Calculated properties

hexagonal Zr4AuAlN2 (space group P-6m2) by r2SCAN -> main component Vzz of the EFG tensor at Al -5.12 ×10²¹ V/m², (Vxx − Vyy)/Vzz at the Al site 0.00, Al NQCC (absolute value) 18.2 MHz, maximum aluminum nuclear quadrupole resonance (NQR) frequency 5.45 MHz, main component Vzz of the EFG tensor at N -0.44 ×10²¹ V/m², (Vxx − Vyy)/Vzz at the N site 0.00
tetragonal YHfRh2 (space group P4/mmm) by r2SCAN -> main component Vzz of the EFG tensor at Rh 2.88 ×10²¹ V/m², (Vxx − Vyy)/Vzz at the Rh site 0.01